DFT results

B-V2O5 [C2/c] by r2SCAN+rVV10 -> ρ_calc 4.29 g/cm^3, formation energy with respect to competing phases 25 meV/atom, cohesive energy 5.93 eV/atom [experiment: V2O5 (Pmmn): cohesive energy = 5.56 eV per atom; V2O5 (shcherbinaite, Pmmn): density = 3.36 g/cm³ (synthetic)]